4H-SiC:Al ([Al] = 10^18.3 cm⁻³, growth temperature 1700 °C, anion share 1) by HSE06 defect energies in mass action (remark: in holes, at the solubility limit) → doping limit in cm⁻³ (log10) 18.47
SnS, doped with 10^17.5 cm⁻³ Na, grown at 300 °C with anion share 1 by our DFT code (r2SCAN) (remark: in holes, at the solubility limit) → doping limit in cm⁻³ (log10) 20.09
tantalum-doped WS$_2$ with a dopant concentration of 10^20.23 cm⁻³, annealed at 425 °C after growth at 900 °C, an anion share of 0.3 and a hydrogen partial pressure of 10^−3.5 bar by our DFT code (r2SCAN) (remark: hydrogen from H2 or its compound with the anion, whichever gives it the lower chemical potential; in holes, at the solubility limit) → doping limit in cm⁻³ (log10) 20.69
GaAs grown at 550 °C (anion share 0.5) with Be at a doping level of 10^17.5 cm⁻³ by VASP (PBEsol with hybrid band edges) (remark: in holes, at the solubility limit) → doping limit in cm⁻³ (log10) 19.41